Computed values

Crystal; Space group; System; Theory; Remark; Result; experiment
Mn15O16; I4_1/amd, No. 141; -; r²SCAN+U; -; "rigidity modulus 64 GPa; Young's modulus of elasticity 169 GPa"; -
Lu2WO6; P2/c, No. 13; -; r²SCAN; -; bulk elastic modulus 180 GPa; -
VRu2Ir; Cmcm; (041) surface; r²SCAN; -; surface energy σ 2.85 J m⁻²; -
Sr2Ca3V3O13; P-6; -; derived from HSE06, and from the study of self-trapping (r²SCAN+rVV10, with the carrier's self-interaction removed); -; calculated energy gap minus the level depth of the self-trapped hole polaron 1.60 eV; -
calcium ferrite-type CaAl2O4; Pnma; -; r²SCAN; -; optical dielectric constant calculated with r2SCAN 3.34; -
Hg4BeSe5(110) slab; I-4, No. 82; -; r²SCAN+rVV10; -; surface energy σ 0.44 J m⁻²; -
Nb2Mo2MnBeAlSi; P4/mbm; -; r²SCAN; -; bulk elastic modulus 187 GPa; -
trimagnesium dinitride; R-3c, No. 167; -; HSE; -; calculated band gap 2.31 eV; Mg3N2 (anti-bixbyite, Ia-3): band gap = 2.8 eV
Ta4Rh3; P6/mmm, No. 191; -; r²SCAN; -; bulk elastic modulus 254 GPa; -
Ca2Al2O5; Ima2; (110) surface; r²SCAN; -; surface energy σ 1.53 J m⁻²; -
BaIr2P2; P3_221, No. 154; -; r²SCAN; -; "crystal density 9.90 g/cm3; formation energy with respect to competing phases 25 meV per atom; energy of cohesion 5.60 eV per atom"; -
Sc2RuGa; Fm-3m, No. 225; -; r²SCAN; -; "rigidity modulus 48 GPa; Young's modulus of elasticity 126 GPa"; -
vanadium(II) sulfide; P6_3/mmc, No. 194; start: r²SCAN; spin-polarised G0W0@r²SCAN; -; energy separation from the CBM up to the lowest empty d state in one-shot GW on r2SCAN 0.00 eV; -
V2(OH)2C(001) slab; C2/m, No. 12; -; r²SCAN+D4; -; surface energy σ 0.31 J m⁻²; -
Mg2ZnS3; Cmc2_1, No. 36; -; r²SCAN, averaged at 300 K, over all directions; -; ⟨mh*⟩ 1.43 m_e; -
BaSrAl2Si2N6; Pmc2_1, No. 26; -; HSE; -; "calculated min. direct gap 3.82 eV; calculated energy gap including spin-orbit interaction 3.78 eV; crystal density 4.67 g/cm3; formation energy with respect to competing phases 55 meV per atom"; -
bismuth triselenide; P-31c, No. 163; -; vdW-DF3-opt2; -; calculated band gap 0.40 eV; Bi2Se3 (tetradymite type, R-3m): band gap = 0.28 eV
Zr4W3Mo3Re2(11-26) slab; R-3m, No. 166; -; r²SCAN; -; surface energy σ 2.99 J m⁻²; -
Ba2InBi2F; P212121; (021) surface; r²SCAN+rVV10; may be polar; surface energy σ 0.67 J m⁻²; -
Os2As2TeSe; P2_1, No. 4; -; r²SCAN+rVV10; -; formation energy from the elements -0.29 eV per atom; -
Zn2Mo3O8; R-3m; (0001) surface; r²SCAN; -; ionization potential (IP) 5.23 eV; Zn2Mo3O8 (P63mc): ionisation energy = 6.3 eV (polycrystalline film, UPS)
caesium tungstate; Fmm2, No. 42; -; r²SCAN+rVV10; -; formation energy from the elements -2.34 eV per atom; -
AgBeAlTe3; P21; carriers: holes; HSE; -; "mh* in the lightest direction (HSE06) 0.35 m_e; largest eigenvalue of the HSE06 hole effective mass tensor 0.88 m_e; assured m*_DOS,h (HSE06) 0.53 m_e; valence-band Nv*K* at the HSE06 level 0.9; assured hole Fermi surface complexity factor (HSE06) 0.9; minimum same-k energy spacing between the topmost valence band and the next near the valence band maximum in HSE06 0.04 eV"; -
Cu2HgSiTe3Se(010) slab; Cm, No. 8; -; r²SCAN+rVV10; -; surface energy σ 0.60 J m⁻²; -